DFT results

Q: What does rev-vdW-DF2 give for the band of the O-H stretch of weakly hydrogen-bonded OH bonded to Si (the higher in wavenumber of 2 such; 2 modes per cell) at the reacting site before the step O-H* + Ir(EtCp)(cod) → O-Ir(cod)* + EtCpH (cod = 1,5-cyclooctadiene) on (101) surface of α-cristobalite SiO$_2$ with 4.9 Q³ silanols/nm² (computational cell 1.6 nm² in area) (remark: not checked against measurements)?
A: The infrared band strength per cell for out-of-plane polarisation is 6.0 km/mol.